Calculated properties

DFT (PBEsol) gives Ga2AlP2As (space group I-4m2) a transverse wave speed c$_T$ in a polycrystalline solid of 3.440 km s⁻¹ and a Debye temperature from elastic constants of 412.1 K.

PET-OMat-S (machine-learned potential) gives Sc$_4$FeRu$_3$In$_4$ (space group Imm2, No. 44) a formation enthalpy of -0.3 eV per atom.

DFT-LDA predicts that Hf$_2$PtS$_4$Se$_2$ (space group P3m1, No. 156) (remark: doubtful: it includes the strain energy of another functional's geometry) has a formation enthalpy of -1.2 eV per atom.

DFT (r2SCAN) predicts that BaSrAg$_2$As$_2$ (space group P$\bar{3}$m1, No. 164) has a G$_{Hill}$ of 34.11 GPa, an isotropic Young's modulus in the Voigt–Reuss–Hill (VRH) scheme of 84.28 GPa, a C$_{11}$ of 122.4 GPa, a C$_{12}$ of 40.02 GPa and a C$_{13}$ of 25.96 GPa.